3C-SiC (F-43m), Cr on Si's site, 3C polytype, charge 0, spin 1, about Td symmetry, nucleus: Si with 4 C at 1.88 to 1.89 Å, 3.09 Å from the atom with the most spin, mean of 12 alike; HSE06 (remark: the isotropic part lacks core polarization); A_iso(²⁹Si) -14.3 MHz; ²⁹Si anisotropic hyperfine parameter b (with A∥ = a + 2b) -1.07 MHz
diamond cubic Si (Fd-3m), Se on Si's site next to interstitial O, charge +1, spin 1/2, about Cs symmetry, nucleus: Si with 4 Si at 2.35 to 2.36 Å, 5.83 Å from the atom with the most spin, mean of 2 alike; DD-PBE0 on HSE06 geometries (remark: probably depends on the cell's size; the isotropic part lacks core polarization); A_iso(²⁹Si) -18.5 MHz; ²⁹Si anisotropic hyperfine parameter b (with A∥ = a + 2b) -0.59 MHz